formula & symmetry & functional & result \\
\hline
orthorhombic Au1 Mg3 Zn1 & Imma & r2SCAN meta-GGA & field gradient Vzz (Au) -9.00 ×10²¹ V/m²; field gradient's asymmetry (Au) 0.47; quadrupole coupling size (Au) 119 MHz; highest NQR line (Au) 61.7 MHz \\
Ba4Au3Ge20 & Pm-3n & r2SCAN meta-GGA & field gradient Vzz (Au) -3.83 ×10²¹ V/m²; field gradient's asymmetry (Au) 0.00; quadrupole coupling size (Au) 50.6 MHz; highest NQR line (Au) 25.3 MHz \\
tetragonal Pt1 Zn4 & I4/m & r2SCAN meta-GGA & field gradient Vzz (Pt) 6.29 ×10²¹ V/m²; field gradient's asymmetry (Pt) 0.00 \\
orthorhombic Au1 In1 Sn2 & Cmcm & r2SCAN meta-GGA & field gradient Vzz (Au) 3.22 ×10²¹ V/m²; field gradient's asymmetry (Au) 0.02; quadrupole coupling size (Au) 42.6 MHz; highest NQR line (Au) 21.3 MHz \\
SrRhIrSn2 & P4/nmm & r2SCAN meta-GGA & field gradient Vzz (Ir) 5.77 ×10²¹ V/m²; field gradient's asymmetry (Ir) 0.00; quadrupole coupling size (Ir) 114 MHz; highest NQR line (Ir) 56.9 MHz \\
tetragonal Au2 Bi1 Er5 & I4/mcm & r2SCAN meta-GGA & field gradient Vzz (Au) -19.6 ×10²¹ V/m²; field gradient's asymmetry (Au) 0.59; quadrupole coupling size (Au) 259 MHz; highest NQR line (Au) 137 MHz \\
monoclinic Ga1 Hf2 Ir1 & P2$_{1}$/m & r2SCAN meta-GGA & field gradient Vzz (Ir) 23.0 ×10²¹ V/m²; field gradient's asymmetry (Ir) 0.23; quadrupole coupling size (Ir) 453 MHz; highest NQR line (Ir) 229 MHz \\
rhombohedral Ir3 Sc1 Si7 & R-3c & r2SCAN meta-GGA & field gradient Vzz (Ir) -10.0 ×10²¹ V/m²; field gradient's asymmetry (Ir) 0.64 \\
BaPtIn4 & Pmma & r2SCAN meta-GGA & field gradient Vzz (Pt) 4.66 ×10²¹ V/m²; field gradient's asymmetry (Pt) 0.78 \\
tetragonal Ge2 Ir1 Pd1 Sr1 & P4/nmm & r2SCAN meta-GGA & field gradient Vzz (Ir) -3.47 ×10²¹ V/m²; field gradient's asymmetry (Ir) 0.00 \\
hexagonal Pt3 Tl2 & P6$_{3}$/mmc & r2SCAN meta-GGA & field gradient Vzz (Pt) -13.4 ×10²¹ V/m²; field gradient's asymmetry (Pt) 0.67 \\
rhombohedral Au2 Ba1 In1 & R-3m & r2SCAN meta-GGA & field gradient Vzz (Au) 25.2 ×10²¹ V/m²; field gradient's asymmetry (Au) 0.00 \\
tetragonal Ca1 Cu1 Ir1 Si2 & I-4m2 & r2SCAN meta-GGA & field gradient Vzz (Ir) -13.4 ×10²¹ V/m²; field gradient's asymmetry (Ir) 0.00 \\
orthorhombic Hg1 Rb1 Te3 Y1 & Cmcm & r2SCAN+rVV10 & field gradient Vzz (Hg) -12.5 ×10²¹ V/m²; field gradient's asymmetry (Hg) 0.67; quadrupole coupling size (Hg) 117 MHz; highest NQR line (Hg) 62.4 MHz \\
tetragonal Ir1 Zn3 & I4/mmm & r2SCAN meta-GGA & field gradient Vzz (Ir) -16.6 ×10²¹ V/m²; field gradient's asymmetry (Ir) 0.00; quadrupole coupling size (Ir) 327 MHz; highest NQR line (Ir) 164 MHz \\
Ti12PtSn3 & Pmmm & r2SCAN meta-GGA & field gradient Vzz (Pt) -2.16 ×10²¹ V/m²; field gradient's asymmetry (Pt) 0.25 \\
PdPt4Au2 & Cmmm & r2SCAN meta-GGA & field gradient Vzz (Au) 2.60 ×10²¹ V/m²; field gradient's asymmetry (Au) 0.42 \\
tetragonal Ga1 Pt1 Y2 & P4/mmm & r2SCAN meta-GGA & field gradient Vzz (Pt) 8.63 ×10²¹ V/m²; field gradient's asymmetry (Pt) 0.00 \\
SrBiOsO6 & P-31c & r2SCAN meta-GGA & field gradient Vzz (Os) 11.6 ×10²¹ V/m²; field gradient's asymmetry (Os) 0.00; quadrupole coupling size (Os) 242 MHz; highest NQR line (Os) 121 MHz \\
orthorhombic ordered Ba$_{2.5}$Sr$_{0.5}$Ag & Immm & r2SCAN meta-GGA & field gradient Vzz (Sr) 3.06 ×10²¹ V/m²; field gradient's asymmetry (Sr) 0.48; quadrupole coupling size (Sr) 22.6 MHz; highest NQR line (Sr) 3.70 MHz; field gradient Vzz (Ag) 1.33 ×10²¹ V/m²; field gradient's asymmetry (Ag) 0.07 \\
Ni5Pd5Pt2 & C2/m & r2SCAN meta-GGA & field gradient Vzz (Pt) -3.79 ×10²¹ V/m²; field gradient's asymmetry (Pt) 0.66 \\
monoclinic Ir2 Ni1 Ru2 & C2/c & r2SCAN meta-GGA & field gradient Vzz (Ir) -2.19 ×10²¹ V/m²; field gradient's asymmetry (Ir) 0.70; quadrupole coupling size (Ir) 43.2 MHz; highest NQR line (Ir) 23.3 MHz \\
orthorhombic Ag1 Pd14 Pt1 & Amm2 & r2SCAN meta-GGA & field gradient Vzz (Pt) -4.87 ×10²¹ V/m²; field gradient's asymmetry (Pt) 0.30 \\
Y2ScAuO & P4/mmm & r2SCAN meta-GGA & field gradient Vzz (Au) 7.42 ×10²¹ V/m²; field gradient's asymmetry (Au) 0.00; quadrupole coupling size (Au) 98.1 MHz; highest NQR line (Au) 49.1 MHz \\
cubic Al4 Ca3 Pt4 & I-43m & r2SCAN meta-GGA & field gradient Vzz (Pt) -14.6 ×10²¹ V/m²; field gradient's asymmetry (Pt) 0.00 \\
orthorhombic Au1 Ca6 Zn5 & Cmmm & r2SCAN meta-GGA & field gradient Vzz (Au) -3.60 ×10²¹ V/m²; field gradient's asymmetry (Au) 0.24; quadrupole coupling size (Au) 47.6 MHz; highest NQR line (Au) 24.0 MHz \\
rhombohedral Br3 Hg1 U1 & R-3 & r2SCAN+rVV10 & field gradient Vzz (Hg) 3.52 ×10²¹ V/m²; field gradient's asymmetry (Hg) 0.00; quadrupole coupling size (Hg) 32.9 MHz; highest NQR line (Hg) 16.4 MHz \\
Hg3GeS2F6 & P-3m1 & r2SCAN+rVV10 & field gradient Vzz (Hg) -66.2 ×10²¹ V/m²; field gradient's asymmetry (Hg) 0.29; quadrupole coupling size (Hg) 620 MHz; highest NQR line (Hg) 314 MHz \\
orthorhombic Pt1 Rh1 Ta2 & Cmmm & r2SCAN meta-GGA & field gradient Vzz (Ta) 1.70 ×10²¹ V/m²; field gradient's asymmetry (Ta) 0.21; quadrupole coupling size (Ta) 131 MHz; highest NQR line (Ta) 27.9 MHz; field gradient's asymmetry (Rh) 0.33 \\
rhombohedral Ca3 Hg1 I8 & R-3m & r2SCAN+rVV10 & field gradient Vzz (Hg) -0.194 ×10²¹ V/m²; field gradient's asymmetry (Hg) 0.40 \\
rhombohedral Ba1 Cu1 Ga1 Mg1 & R3m & r2SCAN meta-GGA & field gradient Vzz (Ga) 3.17 ×10²¹ V/m²; field gradient's asymmetry (Ga) 0.00; quadrupole coupling size (Ga) 13.1 MHz; highest NQR line (Ga) 6.55 MHz \\
triclinic H6 Hg1 K2 Zn2 & P-1 & r2SCAN meta-GGA & field gradient Vzz (Hg) 5.92 ×10²¹ V/m²; field gradient's asymmetry (Hg) 0.43 \\